Task: estimate the GW (G0W0 from r2SCAN) result for C12H14Cl2N2O8 in P-1 (P = 1.5 GPa).
Answer: calculated E_gap 6.16 eV

Q: What does DFT-PBEsol give for MgGeP2 in I-42d?
A: The volume is 21.9 Å3/atom.

Task: estimate the DFT-PBEsol result for Pb2LaTaO6 in R-3.
Answer: total (electronic + ionic) dielectric constant 121.4

Task: estimate the DFT (LDA) result for YNaGe2S4 in P2/m.
Answer: volume 20.0 Å3/atom

Task: estimate the DFT-r2SCAN result for Pd3Cd7 in Im-3m.
Answer: volume 21.0 Å3/atom

Q: What does TPSS give for K2HgSiSe4 in I-42m (fixed K2HgGeSe4 cell)?
A: The mh* (harmonic average over directions) is 1.179 m_0.

Task: estimate the DFT-r2SCAN result for WCrO6 in P4/nmm.
Answer: lattice constant a 5.083 Å, lattice parameter c 8.682 Å, ρ 4.913 g/cc, average nearest-neighbor distance 1.750 Å, distance from oxygen to the closest atom in its first coordination shell 1.594 Å and longest O–X distance (X = first-shell neighbor) 1.868 Å

Task: estimate the DFT-r2SCAN result for minium (Pb3O4) (-3.6% uniaxial strain parallel to [110]).
Answer: calculated E_gap 1.42 eV
In experiments on Pb3O4 (P42/mbc), the band gap is 2.1 eV (n-type).

Task: estimate the DFT-r2SCAN result for Rb2TiWN4 in I-4 (on the lattice of K2TiWN4).
Answer: c11 152.4 GPa, c12 55.69 GPa, c13 64.45 GPa, c33 98.86 GPa and c44 -113.5 GPa

Task: estimate the DFT (LDA) result for PbCu3O4 in Pc (remark: doubtful: it includes the strain energy of another functional's geometry).
Answer: ΔHf -0.72 eV per atom

Q: What does HISS+SOC give for TaV2Ni6Cd3 in Cmmm?
A: The calculated E_gap is 0.00 eV.

Q: What does DFT-HSE06 give for Au4Si2TeSe5 in Cm (fixed Ag4Si2TeSe5 cell)?
A: The calculated E_gap is 0.22 eV.

Task: estimate the PET-OMat-S (machine-learned potential) result for Ba2Mg4InSn3 in P-4m2.
Answer: c11 57.86 GPa, c12 15.93 GPa, c13 24.45 GPa, c33 61.29 GPa and c44 -92.63 GPa

Task: estimate the HSE12s result for ZrSnSe4 in Imm2.
Answer: calculated lowest direct bandgap 1.251 eV

Task: estimate the DFT-PBEsol result for TiCo5 in F-43m (remark: doubtful).
Answer: magnetic moment 1.07 μB/atom

Q: What does LAK give for Ce2Ni4InSi3 in P-4m2 (remark: doubtful: it includes the strain energy of another functional's geometry)?
A: The ΔHf is -0.59 eV per atom.

Task: estimate the PET-OMat-S (machine-learned potential) result for Co2Cu3Ni3 in Pm.
Answer: volume 11.1 Å3/atom

Q: What does DFT-r2SCAN give for B2Al5P7 in R3m?
A: The lattice constant a is 3.688 Å, the lattice parameter c is 64.24 Å, the ρ is 2.458 g/cc, the average nearest-neighbor distance is 2.199 Å, the distance from phosphorus to the closest atom in its first coordination shell is 1.971 Å and the longest P–X distance (X = first-shell neighbor) is 2.367 Å.

Task: estimate the HLE16 result for C16H11N3 in P-1 (at 3 GPa) (remark: doubtful).
Answer: electron band mass 9.26 m_0

Q: What does DFT-PBEsol give for SnMnS3 in P21/m (fixed CoMnS3 cell)?
A: The magnetic moment is 0.07 μB/atom.

Q: What does vdW-DF2 give for Ti6W5Al in Immm?
A: The DOS within ~0.4 eV of EF is 1.136 states/eV per atom.

Task: estimate the DFT-PBEsol result for anti-Ruddlesden–Popper Ca4Bi2O ((100)-plane biaxial strain: +1.5%).
Answer: calculated lowest direct bandgap 0.953 eV

Task: estimate the HSE06+D3 result for C18H22Al2O4Se2 in P-1 (at 4 GPa).
Answer: calculated E_gap 4.45 eV

Task: estimate the r2SCAN+D3(BJ) result for CH3F2NOS in P-1 (P = 1 GPa).
Answer: longest O–X distance (X = first-shell neighbor) 1.415 Å and dilatation ΔV/V -7.410 %